r2SCAN+rVV10 with HSE06 band edges predicts that Br on Te's site in RhGeTe3 (space group R-3) has a ZPL position for electron capture by a center of charge 0 of 0.36 eV, an E<sub>rel</sub> (e⁻ capture at q = 0) of 0.15 eV, an average vibrational quantum for electron capture by a centre of charge 0 of 13 meV, a lower bound on the HR factor for electron capture at charge 0 of 11.6, a classical barrier for nonradiative electron capture in the 0 charge state of 0.07 eV and a PL band maximum ħω_max for radiative capture of a CBM electron in charge state 0 of 0.21 eV.

DFT (r2SCAN) gives a Ti dopant on an Al site neighboring a Hf dopant on an Al site in wurtzite aluminum nitride (space group P6<sub>3</sub>mc, hexagonal) an ε(+/2+) − E<sub>v</sub> of 2.48 eV, an ε(0/+) − E<sub>v</sub> of 3.54 eV and an ε(-/0) − E<sub>v</sub> of 4.39 eV.